| Formula | Case | Theory | Remark | Result |
|---|---|---|---|---|
| polar o-HfO2 (101) (bulk Pmn2_1, free-standing slab, 2 cation layers) | Miller indices based on a 3.4 × 5.1 × 3.8 Å unit cell, unpassivated, surfaces named according to the polarization before relaxation | r2SCAN+rVV10 | not checked against measurements; the film left that phase as it relaxed, and what it became depends on the search | effective coordination number in cation layer 1 (counted from the polarization's positive face) 4.7; effective coordination number in cation layer 2 (counted from the polarization's positive face) 4.7 |
| freestanding (001)-oriented tetragonal Hf0.5Zr0.5O2 (P42/nmc) thin film with a thickness of 6 cation layers | indexed on a 3.6 × 3.6 × 5.2 Å cell, Hf and Zr in alternate planes, at +3% biaxial strain, bare, held to its symmetry | r2SCAN+rVV10 | not checked against measurements; keeps its phase only while its symmetry is held | effective coordination number in cation layer 1 (counted from the surface, mean of both faces) 4.7; effective coordination number in cation layer 2 (counted from the surface, mean of both faces) 5.6; effective coordination number in cation layer 3 (counted from the surface, mean of both faces) 5.9 |
| a free-standing (001) film of 12 cation layers cut from polar orthorhombic (Pca21) ZrO2 | polar axis c, 1×2 cell, with 1 × (O²⁻ added on the positive face and O²⁻ taken off on the negative face) per 53 Å² cell | r2SCAN+rVV10 | not checked against measurements | effective coordination number in cation layer 1 (counted from the polarization's positive face) 4.8; effective coordination number in cation layer 2 (counted from the polarization's positive face) 6.6; effective coordination number in cation layer 3 (counted from the polarization's positive face) 6.8; effective coordination number in cation layer 4 (counted from the polarization's positive face) 6.8; effective coordination number in cation layer 5 (counted from the polarization's positive face) 6.8; effective coordination number in cation layer 6 (counted from the polarization's positive face) 6.8 |
| freestanding (11-20)-oriented α-Al2O3 (corundum structure, R-3c) film 6 cation layers thick | hkl in the 4.8 × 4.8 × 13.0 Å cell setting, NH-for-O substitution at 2 per 36 Å² on each face | r2SCAN+rVV10 | not checked against measurements | effective coordination number in cation layer 1 (counted from the surface, mean of both faces) 4.7; effective coordination number in cation layer 2 (counted from the surface, mean of both faces) 5.8; effective coordination number in cation layer 3 (counted from the surface, mean of both faces) 5.8 |